Calculated properties

We ran r²SCAN+D3(BJ) on nitrogen dioxide (space group No. 2) (at p = 4.5 GPa) and found that its calculated energy band gap is 2.45 eV. When HgZnSSe (space group No. 8) is calculated with HSE12s, the calculated energy band gap is 1.26 eV. We ran HSE06 on YCu (space group No. 63) and found that its calculated energy band gap is 0.00 eV. In experiments on YCu (B2 (CsCl type), Pm-3m), the band gap is 0 eV (a metal, no gap). We ran HSE06 on Li2HgGeS2Se2 (space group Fmm2) (+1% biaxial strain in the (001) plane) and found that its calculated energy band gap is 2.08 eV. We ran HSE06 on U$_2$RuGa$_8$ (space group No. 123) (under uniaxial strain of +2.4% in the [001] direction) (remark: not the ground state) and found that its calculated energy band gap is 0.00 eV. When LiCuGa2Te4 (space group I-42m) is calculated with r²SCAN, the calculated energy band gap is 0.50 eV. When InYAl (space group No. 189) (cell parameters taken from InYZn) is calculated with mBEEF, the calculated energy band gap is 0.00 eV. When In$_2$GaAs$_3$ (space group No. 12) (cell parameters taken from In$_2$GaSb$_3$) is calculated with HSE06, the calculated energy band gap is 0.00 eV.